r2SCAN meta-GGA predicts that Au6SnSb2 (Fdd2) has an Au 5d electron count per atom (filled states) of 9.7, a mean energy of the filled gold 5d states measured from the Fermi level of -4.63 eV, a Sn 5s electron count per atom (filled states) of 1.6, a mean energy of the filled tin 5s states measured from the Fermi level of -7.55 eV, a Sn 5p electron count per atom (filled states) of 2.7 and a mean energy of the filled tin 5p states measured from the Fermi level of -3.89 eV.
r2SCAN+rVV10 gives CsGdSe2 (R-3m) a Cs 5p electron count per atom (filled states) of 6.0, an occupied Cs 5p band centre relative to the VBM of -8.21 eV, a Gd 5d electron count per atom (filled states) of 1.8, a Gd 4f electron count per atom (filled states) of 7.1, an occupied Gd 4f band centre relative to the VBM of -4.28 eV and a Se 4p electron count per atom (filled states) of 4.9.
r2SCAN meta-GGA gives MoNiPt (Imm2) a Mo 4d electron count per atom (filled states) of 5.3, a mean energy of the filled molybdenum 4d states measured from the Fermi level of -3.16 eV, a Ni 3d electron count per atom (filled states) of 8.8, a mean energy of the filled nickel 3d states measured from the Fermi level of -1.94 eV, a Pt 5d electron count per atom (filled states) of 8.8 and a mean energy of the filled platinum 5d states measured from the Fermi level of -4.46 eV.
r2SCAN meta-GGA gives CaAu3Ga (Pa-3) an Au 5d electron count per atom (filled states) of 9.7, a mean energy of the filled gold 5d states measured from the Fermi level of -4.80 eV, a Ga 4s electron count per atom (filled states) of 1.4, a mean energy of the filled gallium 4s states measured from the Fermi level of -6.75 eV, a Ga 4p electron count per atom (filled states) of 2.6 and a mean energy of the filled gallium 4p states measured from the Fermi level of -3.66 eV.
r2SCAN meta-GGA predicts that PdBiAs2 (C2/m) has a Pd 4d electron count per atom (filled states) of 9.2, a mean energy of the filled palladium 4d states measured from the Fermi level of -3.34 eV, a Bi 6s electron count per atom (filled states) of 1.9, a mean energy of the filled bismuth 6s states measured from the Fermi level of -10.99 eV, a Bi 6p electron count per atom (filled states) of 2.9 and a mean energy of the filled bismuth 6p states measured from the Fermi level of -3.35 eV.
r2SCAN meta-GGA predicts that CaSn2O2(PO4)2 (Fddd) has an O 2p electron count per atom (filled states) of 5.1 and an occupied O 2p band centre relative to the VBM of -3.12 eV.
r2SCAN meta-GGA predicts that La7Sn (Fm-3m) has a La 5d electron count per atom (filled states) of 2.3, a mean energy of the filled lanthanum 5d states measured from the Fermi level of -0.98 eV, a La 4f electron count per atom (filled states) of 0.1, a mean energy of the filled lanthanum 4f states measured from the Fermi level of -0.60 eV, a Sn 5s electron count per atom (filled states) of 1.4 and a mean energy of the filled tin 5s states measured from the Fermi level of -6.84 eV.
r2SCAN+rVV10 predicts that Ba6P3Br2Cl (P-3m1) has a Cl 3p electron count per atom (filled states) of 5.8 and an occupied Cl 3p band centre relative to the VBM of -4.57 eV.
r2SCAN+U gives Ba2MnSnO6 (Fm-3m) a Sn 5p electron count per atom (filled states) of 0.9, an occupied Sn 5p band centre relative to the VBM of -4.20 eV, an O 2p electron count per atom (filled states) of 5.2 and an occupied O 2p band centre relative to the VBM of -1.95 eV.
r2SCAN meta-GGA gives MgNbNi6 (P4/mmm) a Nb 4d electron count per atom (filled states) of 4.4, a mean energy of the filled niobium 4d states measured from the Fermi level of -3.42 eV, a Ni 3d electron count per atom (filled states) of 8.9 and a mean energy of the filled nickel 3d states measured from the Fermi level of -1.93 eV.
r2SCAN meta-GGA gives YTi2Ga2 (I4/mmm) a Ga 4p electron count per atom (filled states) of 2.6 and a mean energy of the filled gallium 4p states measured from the Fermi level of -2.00 eV.
r2SCAN meta-GGA gives Ba2Mg4Sn3Bi (P-4m2) a Ba 5p electron count per atom (filled states) of 6.0, a mean energy of the filled barium 5p states measured from the Fermi level of -14.18 eV, a Sn 5s electron count per atom (filled states) of 1.7, a mean energy of the filled tin 5s states measured from the Fermi level of -7.25 eV, a Sn 5p electron count per atom (filled states) of 4.2 and a mean energy of the filled tin 5p states measured from the Fermi level of -1.88 eV.
r2SCAN meta-GGA predicts that BaCaAl4O8 (Imm2) has a Ba 5p electron count per atom (filled states) of 5.9, an occupied Ba 5p band centre relative to the VBM of -10.19 eV, an Al 3p electron count per atom (filled states) of 0.7, an occupied Al 3p band centre relative to the VBM of -2.85 eV, an O 2p electron count per atom (filled states) of 5.3 and an occupied O 2p band centre relative to the VBM of -1.75 eV.
r2SCAN+rVV10 predicts that LiTl3Th2Te6 (C2/m) has a Te 5s electron count per atom (filled states) of 1.7, an occupied Te 5s band centre relative to the VBM of -10.60 eV, a Te 5p electron count per atom (filled states) of 4.5 and an occupied Te 5p band centre relative to the VBM of -2.11 eV.
r2SCAN+rVV10 gives C10H24CdCl2N4S2 (P-1) a N 2p electron count per atom (filled states) of 3.8, an occupied N 2p band centre relative to the VBM of -5.53 eV, a H 1s electron count per atom (filled states) of 0.6, an occupied H 1s band centre relative to the VBM of -5.05 eV, a Cd 4d electron count per atom (filled states) of 10 and an occupied Cd 4d band centre relative to the VBM of -6.97 eV.
r2SCAN+rVV10 predicts that LaPdSb (P6_3mc) has a Sb 5s electron count per atom (filled states) of 1.5, a mean energy of the filled antimony 5s states measured from the Fermi level of -10.15 eV, a Sb 5p electron count per atom (filled states) of 3.7 and a mean energy of the filled antimony 5p states measured from the Fermi level of -3.22 eV.